DFT results

crystal & symmetry & case & theory & tensile surface stress averaged over directions [N/m] \\
\hline
(0001)-oriented C40 niobium disilicide surface & - & top layer NbSi2, then NbSi2 & r2SCAN & 3.7 \\
(100)-oriented Heusler Rh2CuSn surface & Fm-3m, cubic & top layer a half layer of CuSn, then 2 Rh & r2SCAN & 2.1 \\
(010)-oriented ZnB3O4(OH)3 surface & P21/c, monoclinic & top layer B, then OH & r2SCAN & 0.0 \\
(100)-oriented calcium selenite surface & P21/c, monoclinic & top layer O, then Se & r2SCAN & 1.1 \\
(110)-oriented TiPt8 surface & I4/mmm, tetragonal & top layer 3 Pt, then TiPt2 & r2SCAN & 2.2 \\
(01-15)-oriented delafossite silver indium oxide surface & R-3m, rhombohedral & top layer a half layer of Ag, then O & r2SCAN & 0.9 \\
(130)-oriented Bi3InS6 surface & Cmc21, orthorhombic & top layer S, then BiS & r2SCAN+rVV10 & 0.1 \\
(100)-oriented MoPt3Si4 surface & Pnma, orthorhombic & top layer 2 Si, then MoPt3 & r2SCAN & 2.0 \\
(11-1)-oriented SrCeI4 surface & C2/c, monoclinic & top layer a half layer of I, then I & r2SCAN & 0.2 \\
B2 PdAl & Pm-3m & (100) surface, ending in half a plane of Al over Pd & r2SCAN & 1.9 \\
(110)-oriented In2AsP surface & I-42d, tetragonal & top layer In2AsP, then In2AsP & r2SCAN+rVV10 & 0.5 \\
(100)-oriented Ca3Zn9Al2 surface & Immm, orthorhombic & top layer Ca3Zn9Al2, then Ca3Zn9Al2 & r2SCAN & 1.3 \\
SrTiO3 & R-3c & (10-14) surface, ending in O over SrTiO & r2SCAN & -0.1 \\
(100)-oriented La3BiAsO surface & P21/m, monoclinic & top layer La, then As & r2SCAN+rVV10 & -0.2 \\
(0001)-oriented Al6Ge5 surface & R-3c, rhombohedral & top layer Ge, then 3 Al & r2SCAN & -0.3 \\
Y3Rh2AgIn3 & P-62m & (10-10) surface, ending in half a plane of YAgIn over In & r2SCAN & 1.2 \\
Ti2Co3Ga & P-3m1 & (11-20) surface, ending in Ti2Co3Ga over Ti2Co3Ga & r2SCAN & 2.5 \\
(103)-oriented MgIr3Ga2 surface & P4/mmm, tetragonal & top layer MgIr3Ga2, then MgIr3Ga2 & r2SCAN & 3.8 \\
(103)-oriented Sr10Bi4O3 surface & I4/mmm, tetragonal & top layer a half layer of Sr, then SrO & r2SCAN+rVV10 & 0.9 \\
(010)-oriented Ti3O3N2 surface & Cmcm, orthorhombic & top layer 2 O, then 2 Ti & r2SCAN & -0.1 \\
TbIrSi & Pnma & (100) surface, ending in half a plane of Tb over Ir, Si, Si, Ir, 2 Tb and Ir & r2SCAN & 2.4 \\
(10-11)-oriented Chevrel-phase Mo3S4 surface & - & top layer S, then MoS & r2SCAN & -0.9 \\
Nb3Au2 & I4/mmm & (103) surface, ending in half a plane of Nb over Nb and Au & r2SCAN & 2.0 \\
(201)-oriented V4C3 surface & Cmmm, orthorhombic & top layer V4C3, then V4C3 & r2SCAN & 3.6 \\